DFT results

Calculations on the (100) Mg$_2$SnSiN$_4$ surface (I$\bar{4}$) (9.4 Å film) with LDA (remark: doubtful: it includes the strain energy of another functional's geometry) yield an E$_{surf}$ of 3.15 J m⁻².
With PBE, we obtain for the (11-20) surface of GaVGe2 (P3m1) (6.2 Å film) (remark: doubtful: it includes the strain energy of another functional's geometry) an E$_{surf}$ of 0.65 J m⁻².
Calculations on the (001) CaC2-type LaC$_2$ surface (9.8 Å film) with LDA (remark: doubtful: it includes the strain energy of another functional's geometry) yield an E$_{surf}$ of 1.09 J m⁻².
Calculations on the (111) fcc Sn surface (13.7 Å film) with LDA (remark: doubtful: it includes the strain energy of another functional's geometry) yield an E$_{surf}$ of 0.47 J m⁻². Measurements on Sn (phase not stated) find a mean surface energy of 0.685 J/m² (at high temperature, zero creep).
Calculations on the (11-20) surface of InGaPAs (R3m) (6.2 Å film) with PET-OMat-S+D3(BJ) (machine-learned potential) yield an E$_{surf}$ of 0.82 J m⁻².
Calculations on the (100) Ag$_2$CuAl surface (I$\bar{4}$m2) (7.7 Å film) with PET-OMat-S (machine-learned potential) yield an E$_{surf}$ of 1.08 J m⁻².
Calculations on the (001) Au surface (I4/mmm) (7.2 Å film) with MACE-MPA-0 (machine-learned potential) yield an E$_{surf}$ of 1.07 J m⁻². In experiments on Au (Fm-3m), the mean surface energy is 1.4 J/m² (solid-vapor).
Calculations on the (110) YPtSb surface (F$\bar{4}$3m) (6.9 Å film) with PET-OMAD-S (machine-learned potential) yield an E$_{surf}$ of 1.29 J m⁻².
With PET-OMat-S (machine-learned potential), we obtain for the (110) surface of CoNi (P4/mmm) (5.2 Å film) an E$_{surf}$ of 2.54 J m⁻².
Calculations on the (0001) trigonal Te surface (7.9 Å film) with PBEsol+D3 (remark: doubtful: it includes the strain energy of another functional's geometry) yield an E$_{surf}$ of 0.72 J m⁻².
With PBEsol, we obtain for the (100) Ga$_2$AlNP$_2$ surface (Imm2) (7.2 Å film) an E$_{surf}$ of 0.93 J m⁻².
Calculations on the (110) surface of Ag2Cu2Al (I4mm) (6.3 Å film) with PET-OMAD-S (machine-learned potential) yield an E$_{surf}$ of 1.20 J m⁻².